Zr2TiN3 in P-3m1, neutral zirconium vacancy defect, 24-atom simulation cell | BLYP | DOS near E_F (about ±0.4 eV): 0.337 states/eV per atom
Hf3Zr2Sn in Pmm2, yttrium on the zirconium site (site 3 of 3), 1 of 8 replaced | PBEsol | DOS near E_F (about ±0.4 eV): 0.958 states/eV per atom